Calculated properties

W3Ti (C2/m), -2% uniaxial strain along [010] by EAM (force field) -> energy difference ΔE with respect to the unstrained lattice 6.775 meV/atom, uniaxial stress σ (positive in tension) -6.631 GPa
MnFe2Pt2Ni7 (Pmmm), -1% uniaxial strain along [001] by PET-OMat-S (machine-learned potential) -> energy difference ΔE with respect to the unstrained lattice 0.571 meV/atom, uniaxial stress σ (positive in tension) -1.497 GPa
hafnium germanate (HfGeO4) (Pmn21), +1.6% biaxial strain in the (001) plane, other dimensions held by PET-MAD-S 1.6 (machine-learned potential) -> energy difference ΔE with respect to the unstrained lattice 7.819 meV/atom, avg. in-plane stress (+ = tension) 4.274 GPa
LaH2F (P6/mmm), +2% uniaxial strain along [11-20], other dimensions held by MS2 -> energy difference ΔE with respect to the unstrained lattice 2.070 meV/atom, uniaxial stress σ (positive in tension) 2.088 GPa
MoW2Si6 (C222), +3% shear strain between [001] and [010] by PBEsol -> energy difference ΔE with respect to the unstrained lattice 5.518 meV/atom, σ_shear 4.429 GPa
HfZr3O8 (Pmm2), +1% uniaxial strain along [001] by r2SCAN -> energy difference ΔE with respect to the unstrained lattice 0.852 meV/atom, uniaxial stress σ (positive in tension) 2.810 GPa
SnTiBa2O6 (P4/mmm), -2% biaxial strain in the (001) plane by PBE -> energy difference ΔE with respect to the unstrained lattice 11.20 meV/atom, avg. in-plane stress (+ = tension) -6.513 GPa
Ge2BiSb3Te8 (Cm), -0.8% uniaxial strain along [100] by MACE-MPA-0 (machine-learned potential) -> energy difference ΔE with respect to the unstrained lattice 0.221 meV/atom, uniaxial stress σ (positive in tension) -0.260 GPa
Hf2ScLaO7 (C2), +0.8% uniaxial strain along [010] by CHGNet 0.3.0 (machine-learned potential) -> energy difference ΔE with respect to the unstrained lattice 0.153 meV/atom, uniaxial stress σ (positive in tension) 0.400 GPa
cubic perovskite lead metagermanate, +2% uniaxial strain along [001] by PBEsol -> energy difference ΔE with respect to the unstrained lattice 2.627 meV/atom
MoSSe, 2D sheet, +1.6% uniaxial strain in its plane, at right angles to a shortest lattice vector, other dimensions held by LDA -> energy difference ΔE with respect to the unstrained lattice 2.838 meV/atom, σ2D (uniaxial, tensile positive) 2.037 N/m
ReLa2O5 (I4/m), -1.5% uniaxial strain along [110] by PET-OMAD-S (machine-learned potential) -> energy difference ΔE with respect to the unstrained lattice 1.195 meV/atom, uniaxial stress σ (positive in tension) -1.580 GPa
PdSe2 (Pa-3), +0.75% biaxial strain in the (110) plane by PET-OMAD-S (machine-learned potential) -> energy difference ΔE with respect to the unstrained lattice 0.523 meV/atom, avg. in-plane stress (+ = tension) 0.630 GPa
AlInO3 (R3c), +1% biaxial strain in the (10-10) plane, other dimensions held by LDA -> energy difference ΔE with respect to the unstrained lattice 2.614 meV/atom, avg. in-plane stress (+ = tension) 4.095 GPa
AlInN2 (P3m1), +2% biaxial strain in the (0001) plane by PBE -> energy difference ΔE with respect to the unstrained lattice 9.483 meV/atom, avg. in-plane stress (+ = tension) 5.611 GPa
Ti4HfSe10 (P-3m1), +1.6% biaxial strain in the (0001) plane by PBE+D3(BJ) -> energy difference ΔE with respect to the unstrained lattice 3.902 meV/atom, avg. in-plane stress (+ = tension) 2.061 GPa
ScGaP2O8 (P-4), +2% biaxial strain in the (001) plane, other dimensions held by r2SCAN -> energy difference ΔE with respect to the unstrained lattice 1.371 meV/atom, avg. in-plane stress (+ = tension) 0.634 GPa
MoWO6 (Pmm2), +1.5% uniaxial strain along [001] by PBEsol -> energy difference ΔE with respect to the unstrained lattice 0.940 meV/atom, uniaxial stress σ (positive in tension) 1.849 GPa
antimonselite (antimony triselenide), -1.5% biaxial strain in the (100) plane by MACE-MPA-0+D3(BJ) (machine-learned potential) -> energy difference ΔE with respect to the unstrained lattice 2.278 meV/atom, avg. in-plane stress (+ = tension) -0.896 GPa
CdZnO2 (Pmc21), +0.5% uniaxial strain along [100] by PBE -> energy difference ΔE with respect to the unstrained lattice 0.077 meV/atom, uniaxial stress σ (positive in tension) 0.412 GPa
Nb4SiCN2 (C2/m), +1.5% biaxial strain in the (001) plane by SevenNet-0 (machine-learned potential) -> energy difference ΔE with respect to the unstrained lattice 5.038 meV/atom, avg. in-plane stress (+ = tension) 4.055 GPa
ZrSnS2Se2, sheet, -0.5% biaxial strain in its plane by r2SCAN -> energy difference ΔE with respect to the unstrained lattice 0.547 meV/atom, mean normal membrane stress (tension positive) -0.424 N/m
SnSi7 (P-43m), +1% biaxial strain in the (001) plane by revPBE -> energy difference ΔE with respect to the unstrained lattice 1.924 meV/atom, avg. in-plane stress (+ = tension) 1.388 GPa
BaCa2PAs (P4mm), +1.6% biaxial strain in the (100) plane by SevenNet-l3i5 (machine-learned potential) -> energy difference ΔE with respect to the unstrained lattice 2.786 meV/atom, avg. in-plane stress (+ = tension) 0.740 GPa
Si2GeO6 (C222), +1.6% biaxial strain in the (001) plane, other dimensions held by rigid-ion Morse (force field) -> energy difference ΔE with respect to the unstrained lattice 6.251 meV/atom, avg. in-plane stress (+ = tension) 4.099 GPa
Ga4ZnMgO8 (F-43m), -1.2% biaxial strain in the (110) plane by SevenNet-l3i5 (machine-learned potential) -> energy difference ΔE with respect to the unstrained lattice 2.943 meV/atom, avg. in-plane stress (+ = tension) -3.660 GPa
O3-NaCoO2 (R-3m), -4.5% uniaxial strain along [0001] by PET-MAD-S 1.6 (machine-learned potential) -> energy difference ΔE with respect to the unstrained lattice 13.19 meV/atom, uniaxial stress σ (positive in tension) -10.19 GPa
wurtzite GaN (P63mc), +2.4% biaxial strain in the (10-10) plane by LDA -> energy difference ΔE with respect to the unstrained lattice 16.05 meV/atom, avg. in-plane stress (+ = tension) 9.185 GPa
wurtzite mercuric telluride (P63mc), -1.5% biaxial strain in the (11-20) plane by PBEsol -> energy difference ΔE with respect to the unstrained lattice 2.753 meV/atom, avg. in-plane stress (+ = tension) -0.813 GPa
CrV3O8 (Cmmm), +1.5% biaxial strain in the (001) plane by revPBE (remark: doubtful: it includes the strain energy of another functional's geometry) -> energy difference ΔE with respect to the unstrained lattice -5.091 meV/atom
VInLi4O6 (Cm), +0.5% biaxial strain in the (001) plane by PBEsol -> energy difference ΔE with respect to the unstrained lattice 0.091 meV/atom, avg. in-plane stress (+ = tension) 0.416 GPa
Ge2As2Te5 (P-3m1), +1.5% uniaxial strain along [11-20], other dimensions held by rev-vdW-DF2 -> energy difference ΔE with respect to the unstrained lattice 1.768 meV/atom, uniaxial stress σ (positive in tension) 1.380 GPa